DFT results

DFT-PBEsol predicts that the (10-11) face of rhombohedral Ba4Zn2In [R-3m] (14.6 Å film) has a calculated band gap of 0.0 eV.